Simulation summary

conversion of aqueous [Co(H<sub>2</sub>O)<sub>6</sub>]²⁺ to [Co(CH<sub>2</sub>N<sub>5</sub>)(H<sub>2</sub>O)<sub>5</sub>]⁺ by uptake of CH<sub>2</sub>N<sub>5</sub>⁻ and loss of H<sub>2</sub>O, ligand, in any protonation state: 5-aminotetrazolate / ωB97M-V/C-PCM//B3LYP-D4 with no outer waters (remark: the same calculation in ωB97M-V/SMD missed its lab check) / log₁₀ K<sub>bind</sub> (25 °C) 7.6
the aqueous equilibrium [FeCl3(H2O)3]⁻ + Cl⁻ ⇌ [FeCl4]²⁻ + 3 H2O / ωB97M-V/SMD//B3LYP-D4 with 12 explicit outer waters (remark: this method missed its lab check; the method's mean absolute error on like measurements is 1.8 log units) / log₁₀ K<sub>bind</sub> (25 °C) -6.5 / standard Gibbs free energy change for the reaction at 25 °C 37.1 kJ mol⁻¹
conversion of aqueous [Cu(H<sub>2</sub>O)<sub>6</sub>]²⁺ to [Cu(NO<sub>3</sub>)(H<sub>2</sub>O)<sub>5</sub>]⁺ by uptake of NO<sub>3</sub>⁻ and loss of H<sub>2</sub>O, ligand, in any protonation state: nitrate / LC-ωPBE-D3(BJ)/SMD//B3LYP-D4 with no outer waters (remark: the same calculation in ωB97M-V/SMD missed its lab check; the method's mean absolute error on like measurements is 8.8 log units) / log₁₀ K<sub>bind</sub> (25 °C) 1.8
formation of [Al(C<sub>2</sub>F<sub>3</sub>O<sub>2</sub>)(H<sub>2</sub>O)<sub>5</sub>]²⁺ from [Al(H<sub>2</sub>O)<sub>6</sub>]³⁺ and C<sub>2</sub>F<sub>3</sub>O<sub>2</sub>⁻ in aqueous solution with release of H<sub>2</sub>O, ligand, in any protonation state: trifluoroacetate / ωB97M-V/SMD//B3LYP-D4 with 12 explicit outer waters (remark: this method missed its lab check; the method's mean absolute error on like measurements is 1.8 log units) / log₁₀ K<sub>bind</sub> (25 °C) 2.1 / standard Gibbs free energy change for the reaction at 25 °C -12.0 kJ mol⁻¹
the aqueous equilibrium [Fe(H2O)6]³⁺ + C6H5O7³⁻ ⇌ [Fe(C6H5O7)(H2O)3] + 3 H2O, ligand, in any protonation state: citrate / PBE0-D3(BJ)/SMD//B3LYP-D4 with no outer waters (remark: the same calculation in ωB97M-V/SMD missed its lab check; the method's mean absolute error on like measurements is 8.8 log units) / log₁₀ K<sub>bind</sub> (25 °C) 41.7
aqueous complexation reaction [TiF<sub>2</sub>(H<sub>2</sub>O)<sub>4</sub>]⁺ + F⁻ = [TiF<sub>3</sub>(H<sub>2</sub>O)<sub>3</sub>]⁰ + H<sub>2</sub>O / r2SCAN-D4/SMD//B3LYP-D4 with 12 explicit outer waters (remark: the same calculation in ωB97M-V/SMD missed its lab check; the method's mean absolute error on like measurements is 1.9 log units) / log₁₀ K<sub>bind</sub> (25 °C) 0.9
conversion of [Cu(H<sub>2</sub>O)<sub>4</sub>]⁺ plus C<sub>2</sub>H<sub>4</sub>N<sub>4</sub> to [Cu(C<sub>2</sub>H<sub>4</sub>N<sub>4</sub>)(H<sub>2</sub>O)<sub>2</sub>]⁺ plus 2 H<sub>2</sub>O in aqueous medium, ligand, in any protonation state: 3-amino-1,2,4-triazole / r2SCAN-D4/SMD//B3LYP-D4 with no outer waters (remark: the same calculation in ωB97M-V/SMD missed its lab check; the method's mean absolute error on like measurements is 8.8 log units) / log₁₀ K<sub>bind</sub> (25 °C) 8.5
[Ru(NH<sub>3</sub>)<sub>3</sub>(H<sub>2</sub>O)<sub>3</sub>]³⁺ + NH<sub>3</sub> ⇌ [Ru(NH<sub>3</sub>)<sub>4</sub>(H<sub>2</sub>O)<sub>2</sub>]³⁺ + H<sub>2</sub>O in water / PBE0-D3(BJ)/SMD//B3LYP-D4 with 12 explicit outer waters (remark: the same calculation in ωB97M-V/SMD missed its lab check; the method's mean absolute error on like measurements is 2.2 log units) / log₁₀ K<sub>bind</sub> (25 °C) 8.6
reaction [Hg(H<sub>2</sub>O)<sub>6</sub>]²⁺ + C<sub>6</sub>H<sub>4</sub>N<sub>3</sub>⁻ ⇌ [Hg(C<sub>6</sub>H<sub>5</sub>N<sub>3</sub>)(OH)(H<sub>2</sub>O)<sub>2</sub>]⁺ + 3 H<sub>2</sub>O in aqueous solution, ligand, in any protonation state: benzotriazole / LC-ωPBE-D3(BJ)/SMD//B3LYP-D4 with no outer waters (remark: the same calculation in ωB97M-V/SMD missed its lab check; the method's mean absolute error on like measurements is 8.8 log units) / log₁₀ K<sub>bind</sub> (25 °C) 21.6
anation of aqueous [Mg(H<sub>2</sub>O)<sub>6</sub>]²⁺ by F⁻ yielding [MgF(H<sub>2</sub>O)<sub>5</sub>]⁺ + H<sub>2</sub>O / ωB97M-V/C-PCM//B3LYP-D4 with no outer waters (remark: the same calculation in ωB97M-V/SMD missed its lab check) / log₁₀ K<sub>bind</sub> (25 °C) 16.1
the aqueous equilibrium [Fe(CN)(H2O)5]⁺ + CN⁻ ⇌ [Fe(CN)2(H2O)4] + H2O, ligand, in any protonation state: cyanide / PBE0-D3(BJ)/SMD//B3LYP-D4 with no outer waters (remark: the same calculation in ωB97M-V/SMD missed its lab check; the method's mean absolute error on like measurements is 8.8 log units) / log₁₀ K<sub>bind</sub> (25 °C) 8.5
aqueous complexation reaction [Cu(H<sub>2</sub>O)<sub>4</sub>]⁺ + Br⁻ = [CuBr(H<sub>2</sub>O)<sub>3</sub>]⁰ + H<sub>2</sub>O / r2SCAN-D4/SMD//B3LYP-D4 with no outer waters (remark: the same calculation in ωB97M-V/SMD missed its lab check; the method's mean absolute error on like measurements is 8.8 log units) / log₁₀ K<sub>bind</sub> (25 °C) 11.2